First-principles data

We ran r2SCAN on Cs3Au2 in Pnma and found that its n(Cs 5p) per atom summed over filled states is 6.0, its centre of gravity of the occupied Cs 5p states with respect to the Fermi energy is -10.78 eV, its n(Au 5d) per atom summed over filled states is 9.9 and its centre of gravity of the occupied Au 5d states with respect to the Fermi energy is -4.19 eV.
When Ta7BiO19 in P-6c2 is calculated with r2SCAN, the n(O 2p) per atom summed over filled states is 4.9 and the O 2p-band center vs. VBM (occupied states) is -2.52 eV.
When GaAg2Cl6 in C2/c is calculated with r2SCAN+rVV10, the n(Ag 4d) per atom summed over filled states is 9.7, the centre of gravity of the occupied Ag 4d states with respect to the Fermi energy is -2.81 eV, the n(Ga 4s) per atom summed over filled states is 0.9, the centre of gravity of the occupied Ga 4s states with respect to the Fermi energy is -8.84 eV, the n(Ga 4p) per atom summed over filled states is 1.5 and the n(Cl 3p) per atom summed over filled states is 5.4.
We ran r2SCAN on Mo3MgS4 in P-1 and found that its n(Mo 4d) per atom summed over filled states is 5.2, its Mo 4d-band center vs. VBM (occupied states) is -2.63 eV, its n(S 3p) per atom summed over filled states is 4.7 and its S 3p-band center vs. VBM (occupied states) is -4.11 eV.
When SnRu5Ta4 in P4/mmm is calculated with r2SCAN, the n(Sn 5p) per atom summed over filled states is 2.6 and the centre of gravity of the occupied Sn 5p states with respect to the Fermi energy is -4.99 eV.
When In5AuLa in P4/mmm is calculated with r2SCAN, the n(La 5d) per atom summed over filled states is 2.5, the centre of gravity of the occupied La 5d states with respect to the Fermi energy is -2.59 eV, the n(La 4f) per atom summed over filled states is 0.2, the centre of gravity of the occupied La 4f states with respect to the Fermi energy is -1.08 eV, the n(Au 5d) per atom summed over filled states is 9.5 and the centre of gravity of the occupied Au 5d states with respect to the Fermi energy is -5.50 eV.
When PtRu2La6Cl3 in C2/m is calculated with r2SCAN+rVV10, the n(Pt 5d) per atom summed over filled states is 8.9, the centre of gravity of the occupied Pt 5d states with respect to the Fermi energy is -3.78 eV, the n(Cl 3p) per atom summed over filled states is 5.4 and the centre of gravity of the occupied Cl 3p states with respect to the Fermi energy is -6.12 eV.
When U3CaTl4O12 in Im-3m is calculated with r2SCAN, the n(Tl 6s) per atom summed over filled states is 1.8, the Tl 6s-band center vs. VBM (occupied states) is -2.82 eV, the n(Tl 6p) per atom summed over filled states is 0.5, the Tl 6p-band center vs. VBM (occupied states) is -2.86 eV, the n(U 6d) per atom summed over filled states is 1.8 and the U 6d-band center vs. VBM (occupied states) is -3.76 eV.
We ran r2SCAN on Ga6InZn2 in C2/m and found that its n(Zn 3d) per atom summed over filled states is 9.9, its centre of gravity of the occupied Zn 3d states with respect to the Fermi energy is -7.75 eV, its n(In 5s) per atom summed over filled states is 1.4, its centre of gravity of the occupied In 5s states with respect to the Fermi energy is -4.29 eV, its n(In 5p) per atom summed over filled states is 1.6 and its centre of gravity of the occupied In 5p states with respect to the Fermi energy is -4.13 eV.
We ran r2SCAN on Ga4MgCa in Immm and found that its n(Ga 4s) per atom summed over filled states is 1.2, its centre of gravity of the occupied Ga 4s states with respect to the Fermi energy is -6.69 eV, its n(Ga 4p) per atom summed over filled states is 2.5 and its centre of gravity of the occupied Ga 4p states with respect to the Fermi energy is -3.23 eV.
We ran r2SCAN on AuGe in P63/mmc and found that its n(Au 5d) per atom summed over filled states is 9.5, its centre of gravity of the occupied Au 5d states with respect to the Fermi energy is -5.31 eV, its n(Ge 4s) per atom summed over filled states is 1.8, its centre of gravity of the occupied Ge 4s states with respect to the Fermi energy is -8.30 eV, its n(Ge 4p) per atom summed over filled states is 2.7 and its centre of gravity of the occupied Ge 4p states with respect to the Fermi energy is -3.73 eV.
When chromium niobate in C2/m is calculated with r2SCAN+U, the n(Cr 3d) per atom summed over filled states is 4.0, the Cr 3d-band center vs. VBM (occupied states) is -2.22 eV, the n(Nb 4d) per atom summed over filled states is 2.6, the Nb 4d-band center vs. VBM (occupied states) is -4.17 eV, the n(O 2p) per atom summed over filled states is 4.9 and the O 2p-band center vs. VBM (occupied states) is -3.26 eV.
When La4ON3 in Cmmm is calculated with r2SCAN, the n(La 5d) per atom summed over filled states is 1.4, the centre of gravity of the occupied La 5d states with respect to the Fermi energy is -2.72 eV, the n(La 4f) per atom summed over filled states is 0.2, the centre of gravity of the occupied La 4f states with respect to the Fermi energy is -2.48 eV, the n(O 2p) per atom summed over filled states is 4.8 and the centre of gravity of the occupied O 2p states with respect to the Fermi energy is -4.67 eV.
We ran r2SCAN+rVV10 on C12H11NO3S2 in P-1 and found that its n(C 2p) per atom summed over filled states is 2.6, its C 2p-band center vs. VBM (occupied states) is -5.59 eV, its n(H 1s) per atom summed over filled states is 0.6, its H 1s-band center vs. VBM (occupied states) is -5.70 eV, its n(O 2p) per atom summed over filled states is 4.6 and its O 2p-band center vs. VBM (occupied states) is -3.52 eV.
When BiMnRb in P4/nmm is calculated with r2SCAN+rVV10, the n(Bi 6p) per atom summed over filled states is 4.5 and the Bi 6p-band center vs. VBM (occupied states) is -1.81 eV.
We ran r2SCAN on K5SbO5 in C2 and found that its n(O 2p) per atom summed over filled states is 5.2 and its O 2p-band center vs. VBM (occupied states) is -1.40 eV.
We ran r2SCAN on AgPd5Te in P4/mmm and found that its n(Te 5p) per atom summed over filled states is 3.9 and its centre of gravity of the occupied Te 5p states with respect to the Fermi energy is -5.10 eV.
We ran r2SCAN on Ir3RhY2P4 in P-4m2 and found that its n(P 3p) per atom summed over filled states is 3.5 and its centre of gravity of the occupied P 3p states with respect to the Fermi energy is -5.39 eV.
We ran r2SCAN+rVV10 on thallium arsenic selenide in R3m and found that its n(Tl 6s) per atom summed over filled states is 1.8, its Tl 6s-band center vs. VBM (occupied states) is -4.63 eV, its n(Tl 6p) per atom summed over filled states is 1.1, its n(As 4s) per atom summed over filled states is 1.7, its As 4s-band center vs. VBM (occupied states) is -10.67 eV and its n(As 4p) per atom summed over filled states is 2.9.
We ran r2SCAN+U on VCa2O3 in Immm and found that its n(V 3d) per atom summed over filled states is 3.5, its V 3d-band center vs. VBM (occupied states) is -1.07 eV, its n(O 2p) per atom summed over filled states is 5.3 and its O 2p-band center vs. VBM (occupied states) is -3.85 eV.
We ran r2SCAN on EuVO4 in I41/a and found that its n(Eu 5d) per atom summed over filled states is 1.1, its Eu 5d-band center vs. VBM (occupied states) is -3.11 eV, its n(Eu 4f) per atom summed over filled states is 6.2, its Eu 4f-band center vs. VBM (occupied states) is -0.97 eV, its n(V 3d) per atom summed over filled states is 2.9 and its V 3d-band center vs. VBM (occupied states) is -3.37 eV.
We ran r2SCAN+rVV10 on CrKRbS3 in C2/c and found that its n(Rb 4p) per atom summed over filled states is 6.0, its Rb 4p-band center vs. VBM (occupied states) is -10.81 eV, its n(K 3p) per atom summed over filled states is 6.0, its K 3p-band center vs. VBM (occupied states) is -13.52 eV, its n(Cr 3d) per atom summed over filled states is 4.7 and its Cr 3d-band center vs. VBM (occupied states) is -2.43 eV.
When CrW2V3 in Cmmm is calculated with r2SCAN, the n(V 3d) per atom summed over filled states is 3.9, the centre of gravity of the occupied V 3d states with respect to the Fermi energy is -1.64 eV, the n(W 5d) per atom summed over filled states is 5.1, the centre of gravity of the occupied W 5d states with respect to the Fermi energy is -2.25 eV, the n(Cr 3d) per atom summed over filled states is 5.1 and the centre of gravity of the occupied Cr 3d states with respect to the Fermi energy is -1.68 eV.
We ran r2SCAN on YZr5Si5O24P in C222 and found that its n(Y 4d) per atom summed over filled states is 1.2, its Y 4d-band center vs. VBM (occupied states) is -3.10 eV, its n(Zr 4d) per atom summed over filled states is 1.7, its Zr 4d-band center vs. VBM (occupied states) is -3.52 eV, its n(Si 3p) per atom summed over filled states is 0.8 and its Si 3p-band center vs. VBM (occupied states) is -4.13 eV.
When silicon in Cmcm is calculated with r2SCAN, the n(Si 3p) per atom summed over filled states is 2.8 and the Si 3p-band center vs. VBM (occupied states) is -2.92 eV.
When MnFe2Co3Sn6 in P2/m is calculated with r2SCAN, the n(Sn 5s) per atom summed over filled states is 1.5, the centre of gravity of the occupied Sn 5s states with respect to the Fermi energy is -8.01 eV, the n(Sn 5p) per atom summed over filled states is 2.8 and the centre of gravity of the occupied Sn 5p states with respect to the Fermi energy is -3.68 eV.
We ran r2SCAN+rVV10 on C10H8Cl2CuN2 in P-1 and found that its n(C 2p) per atom summed over filled states is 2.7, its C 2p-band center vs. VBM (occupied states) is -5.36 eV, its n(Cl 3p) per atom summed over filled states is 5.6 and its Cl 3p-band center vs. VBM (occupied states) is -1.82 eV.
When Hf6Rh7Ga16 in Fm-3m is calculated with r2SCAN, the n(Hf 5d) per atom summed over filled states is 3.1, the centre of gravity of the occupied Hf 5d states with respect to the Fermi energy is -2.17 eV, the n(Rh 4d) per atom summed over filled states is 8.4, the centre of gravity of the occupied Rh 4d states with respect to the Fermi energy is -2.84 eV, the n(Ga 4s) per atom summed over filled states is 1.0 and the centre of gravity of the occupied Ga 4s states with respect to the Fermi energy is -7.29 eV.
When Ti6Sb2N in P-3m1 is calculated with r2SCAN, the n(Ti 3d) per atom summed over filled states is 3.0, the centre of gravity of the occupied Ti 3d states with respect to the Fermi energy is -1.62 eV, the n(Sb 5s) per atom summed over filled states is 1.5, the centre of gravity of the occupied Sb 5s states with respect to the Fermi energy is -10.77 eV, the n(Sb 5p) per atom summed over filled states is 3.8 and the centre of gravity of the occupied Sb 5p states with respect to the Fermi energy is -4.14 eV.
We ran r2SCAN on In6Y11Si4 in I4/mmm and found that its n(Y 4d) per atom summed over filled states is 2.0, its centre of gravity of the occupied Y 4d states with respect to the Fermi energy is -1.73 eV, its n(In 5s) per atom summed over filled states is 1.1, its centre of gravity of the occupied In 5s states with respect to the Fermi energy is -5.50 eV, its n(In 5p) per atom summed over filled states is 2.4 and its centre of gravity of the occupied In 5p states with respect to the Fermi energy is -1.89 eV.
When Fe2CaF10 in Pc is calculated with r2SCAN+U, the n(Fe 3d) per atom summed over filled states is 5.4, the Fe 3d-band center vs. VBM (occupied states) is -5.48 eV, the n(F 2p) per atom summed over filled states is 5.6 and the F 2p-band center vs. VBM (occupied states) is -2.37 eV.
We ran r2SCAN on KNa2Tl3F6 in C2/m and found that its n(F 2p) per atom summed over filled states is 5.7 and its F 2p-band center vs. VBM (occupied states) is -2.29 eV.